First-principles data

Calculations on the reaction Ru(PhEt)(chd)* → Ru(chd)* + PhEt* on Ru(0001) precovered with 7.5 CO per nm² (1.59 nm² cell, PhEt: ethylbenzene, chd: 1,3-cyclohexadiene) with rev-vdW-DF2 (remark: DFT didn't follow the whole path; the saddle is mainly another motion than the bond's breaking) yield a Ru-C distance in the transition state (breaking bond) of 2.15 Å, a magnitude of the transition state's imaginary frequency (rigid slab) of 34 cm-1, a net Bader charge on the adsorbate in the transition state of 0.46 e and a zero-point correction to the forward barrier of -0.08 eV.